DFT results

When a two-dimensional crystal of I2 Pb1 is calculated with HSE06@PBE, the valence band maximum below the vacuum level is 6.7 eV.
We ran rev-vdW-DF2 on a two-dimensional crystal of Ge1 Se1 Sn1 Te1 (uniaxial ε = +0.8% along the shortest lattice translation) (remark: doubtful) and found that its valence band maximum below the vacuum level is 4.1 eV.